Computed values

[PBEsol on HSE06 geometries] diamond cubic elemental silicon (No. 227), substitutional Ag, spin-1/2 center with charge 0, near-Cs symmetry (remark: not the lowest state that a search found; not HSE06's ground state; may be spin-contaminated; sensitive to the k-mesh): net unpaired spin on all silver atoms combined = 0.14 electrons, net unpaired spin on all silicon atoms combined = 0.86 electrons